First-principles data

A sheet of V3GeSe8 (+1.2% biaxial strain in its plane) was studied in PBE, where its net spin moment equals 0.06 μB per atom.
Within PBEsol, Fe₃Ni₃AlSb (space group Amm2, orthorhombic) (under biaxial strain of +0.75% in the (001) plane) is found to have a net spin moment of 0.79 μB per atom.
YInN₂ (space group P4/mmm, tetragonal) was studied in PBE, where its bulk modulus B equals 151 GPa.
Li₂RbBiI₆ (space group Fm3̄m, cubic) was studied in PBEsol (remark: without LO-TO splitting), where its ω_max(Γ) equals 130 cm⁻¹.
Within PBEsol, SbTaSe₄ (space group Cmmm, orthorhombic) is found to have an E_form of -0.30 eV per atom.
Within PBEsol, Mg₂SnSiO₆ (space group Cc, monoclinic) (remark: doubtful) is found to have a hole effective mass mh* harmonically averaged over directions of 3.247 m0.
HgZn3S2Se2 (space group Cm) was studied in r²SCAN, where its hole effective mass mh* harmonically averaged over directions equals 0.340 m0.
Within LDA, Pb3SnTi2O9 (space group Cm) (+1% uniaxial strain along [010], other dimensions held) is found to have an avg. NN distance rNN of 2.015 Å, a shortest O nearest-neighbour distance of 1.806 Å and a d_max from O to its first coordination shell of 2.085 Å.
Within PBE, Ge₃Si₃N₈ (space group Imm2, orthorhombic) is found to have a lattice parameter along the a axis of 5.681 Å, a cell length b of 5.705 Å, a c lattice constant of 8.054 Å, a calculated density of 5.270 g/cc, an avg. NN distance rNN of 1.870 Å and a shortest N nearest-neighbour distance of 1.805 Å.
Within PBEsol, zirconium nitride (ZrN) (space group P6₃/mmc, hexagonal) (under biaxial strain of -1.5% in the (0001) plane) (remark: without LO-TO splitting) is found to have an ω_max(Γ) of 645 cm⁻¹.
Within PBEsol, InGaAl2S6 (space group Cm) is found to have an E_form of -0.80 eV per atom.
Se (space group P3121) (+3% biaxial strain in the (0001) plane, other dimensions held) was studied in PBE+D3(BJ) (remark: without LO-TO splitting), where its ω_max(Γ) equals 205 cm⁻¹. Experimentally, unstrained Se (trigonal, P3121) has a highest zone-centre phonon of 238 cm⁻¹ (A1 mode, Raman).
Within rev-vdW-DF2, MoSn₂S₂Se₄ (space group P3̄m1, trigonal) is found to have a V/N of 23.1 Å³/atom.
Sr₂CrO₄ (space group Fmmm, orthorhombic) was studied in r²SCAN (remark: not the ground state), where its net spin moment equals 0.00 μB per atom.
ZrSiC₂ (space group P6₃mc, hexagonal) was studied in PBEsol, where its calculated band gap equals 0.64 eV.
HfTaC₂ (space group P4/mmm, tetragonal) was studied in PBEsol, where its C13 equals 125.1 GPa, its C33 equals 657.1 GPa, its C44 equals 189.4 GPa, its ν (Hill average) equals 0.210, its longitudinal wave velocity of the polycrystalline aggregate equals 6.524 km/s and its speed of sound (shear waves, polycrystal) equals 3.952 km/s.
Within rev-vdW-DF2, In2Ga2Sb3As (space group R3m) is found to have a density of electronic states g(E) within roughly 0.2 eV on either side of the Fermi level of 0.042 states/eV per atom.
Within PET-OMat-S (machine-learned potential), FeCoB₂ (space group Imma, orthorhombic) is found to have a GH of 140.7 GPa and a Hill Young's modulus EH of 359.9 GPa.
In₃AlGa₂P₆ (space group P31m, trigonal) was studied in PET-OMAD-S (machine-learned potential), where its softest optical mode frequency at q = 0 (negative if unstable) equals 59.08 cm⁻¹.
ScIn₂GaN₄ (space group Cm, monoclinic) (under biaxial strain of -1.5% in the (001) plane) was studied in HSE06, where its calculated band gap equals 2.09 eV.
Within rev-vdW-DF2, WMo2 (space group C2/m) (+1.8% shear strain between [010] and [001]) is found to have a density of electronic states g(E) within roughly 0.2 eV on either side of the Fermi level of 0.561 states/eV per atom.
Within PBEsol, SnGeTi₂O₈ (space group Pmmm, orthorhombic) (uniaxial ε_[001] = +1.6%, ε⊥ = 0) is found to have a hole effective mass mh* harmonically averaged over directions of 1.690 m0, an E_strain of 3.606 meV atom⁻¹ and a σ_uniaxial (tensile > 0) of 6.613 GPa.
thortveitite-type indium disilicate (at 3 gigapascals) was studied in HSE06@PBE, where its calculated band gap equals 4.84 eV.
MgAgPO₄ (space group Cmcm, orthorhombic) was studied in MACE-MPA-0+D3(BJ) (machine-learned potential), where its E_form equals -2.19 eV per atom.